A Sb substitutional on S (Sb_S) (site 1 of 4) in InGa3S4 (space group P3m1) (1 out of 16) was studied in PBE+D3(BJ) (remark: doubtful: the moment doesn't fit the electron count, so bands are partly filled on this k-mesh), where its net magnetic moment of the simulation cell (spin only) equals 0.556 μ_B and its maximum atom-resolved spin moment equals 0.150 μ_B.

Within DFT-LDA, a neutral N self-interstitial (N_i) in BN (space group P-6m2) (48-atom host supercell) is found to have a net magnetic moment of the simulation cell (spin only) of 1 μ_B and a maximum atom-resolved spin moment of 0.162 μ_B.

The (100) surface of NaAlGe (space group P4/nmm) (8.3 Å film) was studied in r2SCAN meta-GGA, where its E_vac − E_VBM equals 3.32 eV.

Within DFT-LDA, the (11-20) surface of K4ZnP2 (space group R-3m) (5.7 Å film) is found to have an E_vac − E_VBM of 2.33 eV.

Within PBE+D3(BJ), a sheet of MgHgI4 (space group P21/m) (1 layer) is found to have an enthalpy of formation of -0.84 eV/atom.

Within optB86b-vdW, In (space group Fm-3m) is found to have a density of states within about 0.4 eV of the Fermi energy of 0.446 states/eV per atom.

Al4P3As (space group P-4m2) (under +1.5% of biaxial strain in the (001) plane) was studied in DFT (PBE), where its lattice parameter a equals 3.993 Å and its unit cell dimension c equals 10.95 Å.

the (11-20) RuNiAl6 surface (space group P-6m2) (film 10.4 angstroms in thickness) was studied in DFT-LDA, where its γ_surf equals 1.38 J/m2.

Within r2SCAN meta-GGA, a neutral missing N atom (V_N) in anti-NiAs-type NbN (36-atom host supercell) is found to have an avg. 1NN radial relaxation around the defect (+ outward, − inward) of 0.004 Å and a largest displacement magnitude among host-lattice atoms of 0.032 Å.

Within DFT (PBEsol), GeSiO4 (space group P21) is found to have a volume of 15.5 Å3/atom.

The (001) surface of PtNi3 (space group C2/c) (3.7 Å film) was studied in DFT-LDA, where its net magnetic moment μ equals 0.66 Bohr magnetons per atom.

Within DFT (PBEsol), an As substitutional on Si (As_Si) in Ge7Si (space group R3) (1 out of 4) (remark: doubtful) is found to have a density of states within about 0.4 eV of the Fermi energy of 0.240 states/eV per atom.

Within MACE-MPA-0 (machine-learned potential), a Sn substitutional on P (Sn_P) in Na3As-type Li3P (doped at 1 in 18, biaxially strained by +2% in the (0001) plane) is found to have a substitution energy of 1.97 eV.

Si substituting for As (site 3 of 5) in In2Ga3As5 (space group R3m) (6.67% Si) was studied in DFT (PBEsol), where its lattice parameter a equals 4.121 Å, its unit cell dimension c equals 50.50 Å, its average distance from the impurity site to the 4 nearest atoms equals 2.486 Å and its relative change in volume per atom equals -0.305 %.

Within DFT-LDA, the (010) Cd5SeTe4 surface (space group R3m) (film 6.8 angstroms in thickness) is found to have an E_vac − E_VBM of 5.50 eV.

Within DFT (PBEsol), a Ga substitutional on Si (Ga_Si) in LuScSi2O7 (space group C2) (1 out of 8) is found to have a lattice parameter a of 6.606 Å, a lattice constant b of 8.680 Å, a unit cell dimension c of 4.745 Å, an average distance from the impurity site to the 4 nearest atoms of 1.822 Å and a relative change in volume per atom of 1.395 %.